{"formula": "wurtzite aluminium nitride", "case": "Mn_{Al}, charge +2, spin 1, about C3v symmetry, nucleus: N with 1 Mn at 1.80 Å and 3 Al at 1.98 to 2.00 Å, 1.8 Å from the atom with the most spin, mean of 3 alike", "xc": "HSE06", "smallest-magnitude principal value of the ¹⁴N hyperfine tensor [MHz]": -0.08, "¹⁴N HFC principal value A_ii (second largest in magnitude) [MHz]": -1.04, "largest-magnitude principal value of the ¹⁴N hyperfine tensor [MHz]": -8.79, "core contribution to A_iso(¹⁴N) [MHz]": 1.94}
{"formula": "the gas-phase ligand exchange IrCl3 + AlI3 → IrCl2I + AlClI2", "xc": "ωB97X-D3(BJ)", "Ir–Cl bond distance (reacting bond, first reactant) [Å]": 2.18, "Mayer bond order of the reacting Ir-Cl bond in the first reactant": 1.14, "Hirshfeld partial charge on the Ir atom of the first reactant [e]": 0.28, "reacting Al-I bond distance in reactant 2 [Å]": 2.43, "Al-I Mayer BO (reacting bond, reactant 2)": 1.29, "Al Hirshfeld charge (reactant 2) [e]": 0.35}
{"formula": "free-standing HfO2 slab (parent phase: tetragonal P42/nmc, orientation: (100), cation layers: 5)", "case": "orientation given in the axes of a 3.6 × 3.6 × 5.2 Å cell, both faces clean", "xc": "r²SCAN+rVV10", "remark": "not checked against measurements; it may have no barrier to the lower form; only metastable", "γ_surf (mean of both faces) [J m⁻²]": 1.98, "energy with respect to the bulk monoclinic (P21/c) phase [meV per cation]": 1036.9, "energy relative to the most stable structure found for this film [meV per cation]": 63, "absolute difference in E_vac between the top and bottom surfaces [eV]": 0.00}
{"formula": "the reaction SiClF3* → SiF3* + Cl* on Si-terminated ZrSi2(021) (axes c < a < b)", "xc": "rev-vdW-DF2", "remark": "this method missed its lab check; DFT didn't follow the whole path", "intrinsic activation energy of the surface step, from the adsorbed reactant [eV]": 0.54, "transition-state level on the energy profile, with the gas-phase reactant as zero [eV]": 0.30}
{"formula": "As-site vacancy near the interface of Al2O3 atop As-terminated In0.5Ga0.5As(001)", "case": "3.8 Å deep in In0.5Ga0.5As, measured from interface 1 (upper As-terminated (001) face of In0.5Ga0.5As against Al2O3), 2 Ga + 2 In neighbours", "xc": "HISS", "remark": "one site in one model; a metastable level in HSE06; includes a wider rearrangement of the stack; not converged with the cell's size; the same calculation in HSE06 missed its lab check", "energy of the 0/-1 transition level relative to the valence-band edge of In0.5Ga0.5As [eV]": 0.56}
{"formula": "α-aluminium oxide", "case": "La_{Al}–O_{i} complex, charge -1, spin 1/2, about C1 symmetry, nucleus: Al with 6 O at 1.82 to 2.18 Å, 1.85 Å from the atom with the most spin", "xc": "HSE06", "remark": "this charge is never the stable one; the isotropic part lacks core polarization", "²⁷Al principal hyperfine constant A_ii (smallest in magnitude) [MHz]": -10.3, "principal ²⁷Al hyperfine coupling of second-largest magnitude [MHz]": -12.5, "largest-magnitude principal value of the ²⁷Al hyperfine tensor [MHz]": -13.1}
{"formula": "Al(N(CH3)2)2Cl adsorbed on Al/Cu-terminated η2-CuAl(001) (axes b < c < a)", "xc": "rev-vdW-DF2", "remark": "this method missed its lab check on binding energies", "adsorption Gibbs free energy ΔG_ads(T, p) at T = 200 °C and p = 10 Pa, harmonic approximation [eV]": -1.61, "adsorption Gibbs free energy ΔG_ads(T, p) at T = 300 °C and p = 10 Pa, harmonic approximation [eV]": -1.28, "adsorption Gibbs free energy ΔG_ads(T, p) at T = 400 °C and p = 10 Pa, harmonic approximation [eV]": -0.96}
{"formula": "Ga2O3 in the amorphous state", "case": "Ga atom (neighbours O at 1.83, 1.94, 2.03 and 2.06 Å; H at 1.62 Å; nearest metal Ga at 3.06 Å; 1.62 Å from the defect) at an O vacancy holding two H (charge 0; as two H on metals; the missing O was bonded to 3 Ga; nearest metals Ga at 1.6 Å, Ga at 2.0 Å, Ga at 2.1 Å, Ga at 3.0 Å and Ga at 3.6 Å)", "xc": "r2SCAN", "remark": "not checked against measurements; a learned potential made the glass; with the core hole its sign may differ", "initial-state ΔBE(Ga 1s) vs. the Ga mean in the defect-free film [eV]": -0.03, "initial-state ΔBE(Ga 1s) vs. the same atom without the defect [eV]": 0.26}
{"formula": "reaction Ir(MeCp)(cod)* + O* → Ir(MeCp)* + cyclo[CH(O)CH2CH2CHCHCH2CH2CH]* on Ir(111) precovered with 5.0 O per nm²", "case": "1.61 nm² cell, cod: 1,5-cyclooctadiene", "xc": "rev-vdW-DF2", "remark": "this method missed its lab check on clean surfaces' barriers; DFT didn't follow the whole path", "ΔE‡ from the separately adsorbed reactants [eV]": 2.32}
{"formula": "Si(111), with one Cl on each top Si atom", "case": "O atom (in H2O, which has no bond to the surface; bonded to 2 H) of reacted H2O2 (split into H2O (with no bond to the surface) and O (on Si)), coverage 0.87 per nm²", "xc": "HSE06 ΔSCF on r²SCAN+rVV10 geometries", "remark": "not checked against measurements; other products may be lower", "O 1s core-level shift with respect to O bound to H and another O in gaseous H2O2 [eV]": -2.93}
{"formula": "H-terminated Si0.5Ge0.5(100)-(2×1), one H per dimer atom, with Cl replacing H at 4.9 nm⁻²", "case": "recoil ejection of GeCl from the surface, collective outward surface-normal kick of GeCl, 2 Ge-Ge and 1 Ge-Si substrate bonds, Ge 2.06 Å below the highest atom, 1.22 nm² cell, 0 K", "xc": "HSE06 on r²SCAN geometries", "remark": "not checked against measurements", "frozen-geometry removal energy E_rem of neutral GeCl [eV]": 5.13}
{"formula": "cubic diamond (carbon)", "case": "Ge_{C}–O_{C} complex, charge -1, spin 1/2, about C1 symmetry, nucleus: C with 4 C at 1.52 to 1.55 Å, 2.29 Å from the atom with the most spin", "xc": "r²SCAN on HSE06 geometries", "remark": "in a test radical the isotropic part was over 25% off the all-electron value", "¹³C Fermi contact term a [MHz]": 60.1, "¹³C anisotropic hyperfine parameter b (A∥ = a + 2b) [MHz]": 5.09}
{"formula": "amorphous SiO2 with 4.1 OH per nm²", "case": "band of the bend of OH bonded to Si (mixed with the motion of the slab's own bonds; the higher in wavenumber of 2 such; one mode per cell) at the reacting site before the step O-H* + SiMe3Cl → O-SiMe2Cl* + CH4, 1.5 nm² cell", "xc": "rev-vdW-DF2", "remark": "such values missed their lab check in r2SCAN+rVV10; one small patch, and a learned potential made the glass; less sure, as it couples to atoms that were held", "harmonic wavenumber [1/cm]": 852}
{"formula": "HfOF2 (amorphous)", "case": "reaction HfI2* + 2 F* → Hf vacancy + HfF2I2(g) at a top Hf atom (originally bonded to 6 F), 1.39 nm² supercell", "xc": "RPBE//r²SCAN+rVV10", "remark": "not checked against measurements; a state may be metastable; one site of one small amorphous model", "etch product desorption energy [eV]": -0.09}
{"formula": "amorphous In-Ga oxide (In:Ga = 1:2)", "case": "Ga atom (with a share of the trapped electrons; neighbours O at 1.89, 1.93 and 1.95 Å; nearest metal In at 2.71 Å; 1.59 Å from the defect) at an O vacancy (charge 0; the missing O was bonded to 1 In and 2 Ga; nearest metals Ga at 1.6 Å, In at 1.7 Å, Ga at 1.9 Å, Ga at 3.0 Å and Ga at 3.4 Å)", "xc": "r2SCAN", "remark": "not checked against measurements; a learned potential made the glass; with the core hole its sign may differ", "initial-state ΔBE(Ga 1s) vs. the Ga mean in the defect-free film [eV]": 0.21, "initial-state ΔBE(Ga 1s) vs. the same atom without the defect [eV]": 0.17}
{"formula": "anatase titania", "sg": "I4_1/amd, #141", "case": "Cu_{Ti}, total magnetic moment 2 μB for q = -1 and 1 μB for q = -2", "xc": "HSE06", "remark": "the carrier changes its orbital on the way; such barriers missed their lab check, and real ones can be far lower", "Marcus barrier for electron capture in charge state -1 [eV]": 0.25}